We ran PBE0-D3(BJ) on the gas-phase reaction Pd(guan)2 → Pd(guan) + guan (guan: N,N'-diisopropyl-2-dimethylamidoguanidinato) and found that its shortest Pd-N bond length to the leaving ligand in the reactant is 2.050 angstrom, its r_max(Pd–N), leaving ligand, reactant is 2.069 angstrom, its total WMBO to the leaving ligand is 0.84, its q_Bader(LG), reactant (LG = leaving group) is -0.37 e and its electronic dissociation energy to unrelaxed fragments is 442 kJ mol⁻¹.